DFT results

1. 4H-SiC (space group P63mc), interstitial Mo, in its lowest form at each charge: DD-r2SCAN (remark: not checked against measurements) relaxation volume (charge 0) 14.4 Å³, slope of the formation energy with tensile biaxial strain in the (001) plane (charge 0) -538 meV/%, slope of the formation energy with tensile strain under uniaxial stress along [100] (charge 0) -214 meV/%
2. polar orthorhombic HfO<sub>2</sub> (space group Pca2<sub>1</sub>), substitutional Al on the Hf site complexed with substitutional F on the O site, lowest-energy structure taken separately for each charge: r²SCAN (remark: not checked against measurements) relaxation volume (charge -2, Fermi level at the valence band top) -2.6 Å³, relaxation volume (charge -2, Fermi level at the conduction band bottom) -6.1 Å³, slope of the formation energy with tensile biaxial strain in the (001) plane (charge -2, Fermi level at the valence band top) -11 meV/%, slope of the formation energy with tensile strain under uniaxial stress along [100] (charge -2, Fermi level at the valence band top) 32 meV/%
3. GaInO<sub>4</sub>Zn (space group P2/m), substitutional F on the O site complexed with substitutional Li on the Zn site, cation-ordered structure, lowest-energy configuration for each charge state: DD-r2SCAN (remark: not checked against measurements) relaxation volume (charge 0) -1.8 Å³, slope of the formation energy with tensile biaxial strain in the (001) plane (charge 0) -35 meV/%, slope of the formation energy with tensile strain under uniaxial stress along [100] (charge 0) -13 meV/%